DFT results

Calculations on Vac_Y in In3Sc2YSe6 [#12] (under the most favorable growth conditions for the defect) with r2SCAN+rVV10 with HSE06 band edges yield a defect formation energy E^f for a mid-gap Fermi level of -0.54 eV.
With DFT-HSE06, we obtain for the Vac_Si-O_i complex in zinc-blende Si0.5Ge0.5 [#216] (ordered alloy) (remark: v_Si–O_i(-2) can rearrange into a lower defect) an E_bind for (Vac_Si-O_i)^-2 formed from Vac_Si^-2 + O_i^0 (positive means attraction) of 1.06 eV.
Calculations on the (010) face of RhSr2F8 [#12] (2 F termination above Sr2RhF4) with DFT-r2SCAN yield an outward displacement of the outermost F atoms relative to the slab centre of -0.09 angstrom.
With r2SCAN with HSE06 band edges, we obtain for Vac_Cd in ZnCd2S3 [#44] (under the most favorable growth conditions for the defect) (remark: further charges may be stable) a charge-state +4 formation energy (E_F at the VB maximum) of 1.46 eV, a charge-state +2 formation energy (E_F at the VB maximum) of 1.18 eV, a charge-state +1 formation energy (E_F at the VB maximum) of 2.16 eV, a charge-state 0 formation energy (E_F at the VB maximum) of 2.60 eV, a charge-state -1 formation energy (E_F at the VB maximum) of 3.22 eV and a charge-state -2 formation energy (E_F at the VB maximum) of 4.41 eV.